Calculated properties

[PBE0-D3(BJ) on r2SCAN+rVV10 geometries] organosilicate glass (SiCOH) with CH2 as a quarter of its bridges (modelled as Si32C16O48H32), reaction Si-C + H2O → Si-OH + H-C of one molecule with one Si-C bond, at one 1.86 Å bond picked as typical, with the attacked Si bonded to 2 O and 2 C, and the leaving C to 2 H and 2 Si at angles of 108°, 110° and 118° to the bond (remark: not checked against measurements; the glass is a bond-switching model): pre-reactive complex energy relative to the separated reactants (free molecule and empty glass) = -0.51 eV
[r2SCAN+rVV10] amorphous Si3N4, reaction Si-N + HF → Si-F + H-N of one molecule with one Si-N bond, at one 1.78 Å bond picked for a low transition state, with the attacked Si bonded to 4 N, and the leaving N to 3 Si at angles of 116° and 125° to the bond (remark: not checked against measurements; a learned potential made the glass): pre-reactive complex energy relative to the separated reactants (free molecule and empty glass) = 0.09 eV
[r2SCAN+rVV10] amorphous SiO2 network, reaction Si-O + HF → Si-F + H-O of one molecule with one Si-O bond, at one 1.63 Å bond picked for a low transition state, with the attacked Si bonded to 4 O, and the leaving O to 2 Si at an angle of 125° to the bond (remark: not checked against measurements; a learned potential made the glass): pre-reactive complex energy relative to the separated reactants (free molecule and empty glass) = -0.46 eV
[r2SCAN+rVV10] a-SiOCN containing 11 at.% H (Si40O40N18C10H14 cell), reaction Si-C + NH3 → Si-NH2 + H-C of one molecule with one Si-C bond, at one 1.86 Å bond picked as typical, with the attacked Si bonded to 2 O, 1 N and 1 C, and the leaving C to 2 H and 2 Si at angles of 109°, 110° and 112° to the bond (remark: not checked against measurements; the glass is a bond-switching model): pre-reactive complex energy relative to the separated reactants (free molecule and empty glass) = -0.60 eV